First-principles data

sodium bismuth molybdenum fluoride Na₂BiMoF₈ (space group P2/m)
functional: HSE
theoretical smallest direct band-gap energy E_g,dir: 2.65 eV

rubidium barium copper selenide Rb₆Ba₄Cu₁₂Se₁₃ (space group Im3̄)
functional: HSE
theoretical smallest direct band-gap energy E_g,dir: 1.79 eV
theoretical band-gap energy (incl. SOC): 1.75 eV

C₇H₃N₃O₄ (space group Pbcn)
functional: r2SCAN+rVV10
theoretical smallest direct band-gap energy E_g,dir: 2.63 eV

Sr2Zn2O2TeS (space group P3m1)
functional: HSE
theoretical smallest direct band-gap energy E_g,dir: 1.61 eV
theoretical band-gap energy (incl. SOC): 1.30 eV
theoretical smallest direct gap including spin–orbit coupling (SOC): 1.30 eV

strontium osmium oxide SrOs₂O₈ (space group C2/m)
functional: HSE
theoretical smallest direct band-gap energy E_g,dir: 1.37 eV

Ca₂BiSbO₆ (space group P2₁/m)
functional: HSE
theoretical smallest direct band-gap energy E_g,dir: 2.05 eV
theoretical band-gap energy (incl. SOC): 1.60 eV
theoretical smallest direct gap including spin–orbit coupling (SOC): 1.92 eV

InSiSe₃ (space group P3̄1m)
functional: GW (G₀W₀@r2SCAN)
theoretical smallest direct band-gap energy E_g,dir: 2.30 eV
VBM quasiparticle weight Z: 0.77
renormalisation factor Z at the conduction-band minimum: 0.80
theoretical band-gap energy (incl. SOC): 1.86 eV
theoretical smallest direct gap including spin–orbit coupling (SOC): 2.19 eV

C10H18Cl4CuN4 (space group P-1)
functional: HSE
theoretical smallest direct band-gap energy E_g,dir: 2.72 eV

CaTaSbO₆ (space group P3̄1c)
functional: HSE
theoretical smallest direct band-gap energy E_g,dir: 4.95 eV
theoretical band-gap energy (incl. SOC): 4.88 eV
theoretical smallest direct gap including spin–orbit coupling (SOC): 4.92 eV

C₂H₆N₂O (space group P2₁2₁2₁)
functional: HSE
theoretical smallest direct band-gap energy E_g,dir: 6.63 eV
theoretical band-gap energy (incl. SOC): 6.63 eV

cesium strontium iodide Cs₂Sr₃I₈ (space group C2/m)
functional: r2SCAN+rVV10
theoretical smallest direct band-gap energy E_g,dir: 4.58 eV
theoretical band-gap energy (incl. SOC): 4.30 eV

C₄H₁₀Cl₂N₂NiO₂ (space group P2₁/c)
functional: HSE
theoretical smallest direct band-gap energy E_g,dir: 5.37 eV

cesium neodymium samarium sulfide Cs₃Nd₂SmS₆ (space group C2/m)
functional: HSE
remark: 4f levels left out
theoretical smallest direct band-gap energy E_g,dir: 3.27 eV

Na5Tm4Si4O16F (space group I-4)
functional: HSE
remark: 4f levels left out
theoretical smallest direct band-gap energy E_g,dir: 6.82 eV

C₆H₁₁Cl₂N₃O₁₀ (space group P1̄)
functional: HSE
theoretical smallest direct band-gap energy E_g,dir: 4.75 eV
theoretical band-gap energy (incl. SOC): 4.70 eV

cesium bismuth selenide Cs₃Bi₇Se₁₂ (space group Cm)
functional: HSE
theoretical smallest direct band-gap energy E_g,dir: 1.14 eV
theoretical band-gap energy (incl. SOC): 0.53 eV
theoretical smallest direct gap including spin–orbit coupling (SOC): 0.53 eV

SrHfSi₂O₇ (space group P2₁/c)
functional: r²SCAN
theoretical smallest direct band-gap energy E_g,dir: 5.77 eV
theoretical band-gap energy (incl. SOC): 5.77 eV

barium calcium bismuth iodide BaCaBiI (space group R3̄m)
functional: r2SCAN+rVV10
theoretical smallest direct band-gap energy E_g,dir: 2.13 eV
theoretical band-gap energy (incl. SOC): 1.60 eV

AlSiP (space group P3m1)
functional: HSE
theoretical smallest direct band-gap energy E_g,dir: 2.65 eV
theoretical band-gap energy (incl. SOC): 1.63 eV

Li2CaCeF8 (space group I-4)
functional: HSE
theoretical smallest direct band-gap energy E_g,dir: 4.81 eV
theoretical band-gap energy (incl. SOC): 4.65 eV
theoretical smallest direct gap including spin–orbit coupling (SOC): 4.65 eV

potassium lithium gallium fluoride K₂LiGaF₆ (space group Fm3̄m)
functional: HSE
theoretical smallest direct band-gap energy E_g,dir: 9.03 eV
theoretical band-gap energy (incl. SOC): 9.02 eV

Bi3O4F (space group C2/c)
functional: HSE
theoretical smallest direct band-gap energy E_g,dir: 3.59 eV
theoretical band-gap energy (incl. SOC): 3.28 eV
theoretical smallest direct gap including spin–orbit coupling (SOC): 3.28 eV

TlMoO₂(PO₄) (space group Fddd)
functional: HSE
theoretical smallest direct band-gap energy E_g,dir: 3.91 eV
theoretical band-gap energy (incl. SOC): 3.82 eV
theoretical smallest direct gap including spin–orbit coupling (SOC): 3.89 eV

rubidium copper protactinium sulfide RbCuPa₂S₅ (space group I4/mcm)
functional: HSE
theoretical smallest direct band-gap energy E_g,dir: 0.60 eV